Simulation summary

crystal	symmetry	system	theory	result
CrBr2	P42/mnm	at 3 GPa	HSE	maximum atom-resolved spin moment 3.608 μ_B
S2Se4Sn3	P-3m1, trigonal	P-3m1 order with 17% unlike pairs	r2SCAN+D3(BJ)	mass density 5.399 g/cm³; mean nearest-neighbor separation 2.655 Å; unit cell dimension a 3.771 Å; lattice parameter c 18.38 Å